Simulation summary

Compound & Case & Theory & Remark & Zero-point contribution to ΔH_sub [kJ mol⁻¹] \\
\hline
sublimation In2(C2H6NO)2(Et)4(s) → In2(C2H6NO)2(Et)4(g) (C2H6NO has SMILES NCC[O-]) & molecular solid in P21/c, primitive cell of 2 formula units, assumed to pack like the corresponding aluminum compound & rev-vdW-DF2 & this method missed its lab check on differences between like compounds & -3.6 \\